First-principles data

## B₃NPAs (Cm)
PET-MAD-S 1.6 (machine-learned potential) results
remark: without LO-TO splitting
ω_max(Γ): 1031 cm^-1

## Al₃GaIn₂P₆ (P3m1), neutral In vacancy (VIn) (site 2 of 2), 36-atom cell
PBEsol+SOC results
max. atomic spin moment ms: 0.298 μB
maximum absolute local orbital moment: 0.001 μB

## WNbTiN₃ (P3m1), neutral antisite Ti on the W sublattice (TiW), 24-atom cell
DFT-LDA results
near-Fermi-level density of states (DOS, window half-width ≈ 0.4 eV): 0.335 states/eV per atom

## TaMnIr2 (P4/mmm), Pt substituting for Ir, 1 in 16
r²SCAN results
lattice parameter a: 4.043 angstrom
c-axis lattice parameter: 3.652 angstrom
average distance from the dopant site to its 12 nearest neighbors: 2.781 angstrom
relative variation of the volume per atom: 0.114 %

## Al₂NiLu(001) surface (Cmcm), 10.2 Å film
HSE results
near-Fermi-level density of states (DOS, window half-width ≈ 0.2 eV): 0.417 states/eV per atom

## W₂Ti₂CN(100) surface (I4̄m2), 6.3 Å film
r²SCAN results
work function: 4.00 eV

## La3Y2Se6 (C2/m), S substituting for Se (next to 3 Y), 1 in 18
rVV10 results
remark: doubtful: it relaxed to a cell whose proportions differ from the given one's by over 8%
near-Fermi-level density of states (DOS, window half-width ≈ 0.4 eV): 0.377 states/eV per atom

## ordered Ba₂Si₀.₅Ge₀.₅ (R3̄m)
HSE results
computed energy gap between occupied and unoccupied states: 0.339 eV

## ordered Zr₀.₅Ti₀.₅As(112̄0) surface (P3̄m1), 7.4 Å film
r²SCAN results
computed band gap: 0.00 eV

## MnSb₄Se₇ (C2/m), neutral Cu at an interstitial site (Cuᵢ), 36-atom cell
r²SCAN results
remark: not the ground state; doubtful: the moment doesn't fit the electron count, so bands are partly filled on this k-mesh
net spin magnetisation per cell: 14.25 μB
max. atomic spin moment ms: 4.499 μB

## YRh3Cu2 (P6/mmm), neutral Y vacancy, 36-atom cell, from the pure elements
GGA-PBEsol results
energy of formation: 5.74 eV

## RbLuO2 (P63/mmc), (11-20) surface, 5.1 Å film
HSE results
electron affinity (EA): 1.07 eV

## IrSc₆As₂(101̄0) surface (P6̄2m), 12.6 Å film
HSE12s results
near-Fermi-level density of states (DOS, window half-width ≈ 0.2 eV): 0.751 states/eV per atom

## AlGaIrCa (R3m), neutral Ga vacancy (VGa), 52-atom cell
r²SCAN results
mean radial displacement of the defect's first coordination shell (positive outward): -0.032 angstrom
largest host-atom relaxation distance: 0.174 angstrom

## Au₉Mg₂(001) surface (C2/m), 12.4 Å film
r²SCAN results
average nearest-neighbour interatomic distance: 2.813 angstrom
slab thickness between the outermost nuclei: 11.54 angstrom
shortest interatomic distance d_min: 2.731 angstrom

## Au₅YMg₄ (P4/mmm)
r2SCAN+rVV10 results
near-Fermi-level density of states (DOS, window half-width ≈ 0.4 eV): 0.343 states/eV per atom

## Zr₈La(001) surface (I4/mmm), 6.8 Å film
HSE results
near-Fermi-level density of states (DOS, window half-width ≈ 0.2 eV): 1.382 states/eV per atom

## Ag4Cu3 (I4mm)
HSE03 results
near-Fermi-level density of states (DOS, window half-width ≈ 0.4 eV): 0.241 states/eV per atom

## Ta5Mo4Pt (P4/mmm), (110) surface, 9.1 Å film
r²SCAN results
remark: doubtful
near-Fermi-level density of states (DOS, window half-width ≈ 0.2 eV): 0.664 states/eV per atom

## LiNbO3-type ZnTiO3 (R3c), Pd substituting for Ti, 1 in 8
r2SCAN+rVV10 results
substitutional energy: 8.90 eV

## MoWGe₂Si₂(010) surface (Amm2), 9.2 Å film
DFT-LDA results
work function: 4.61 eV

## Pd₂Co₃Fe(112̄0) surface (P3m1), 3.9 Å film
HSE results
near-Fermi-level density of states (DOS, window half-width ≈ 0.2 eV): 0.212 states/eV per atom
max. atomic spin moment ms: 3.391 μB

## Al₂BP₂As (P3m1), Pb incorporated on the Al sublattice (PbAl) (site 4 of 4), 1 in 16
r²SCAN results
substitutional energy: 3.14 eV

## Sr3Ca5 (R-3m)
MACE-MPA-0 (machine-learned potential) results
mean atomic volume: 47.1 Å3/atom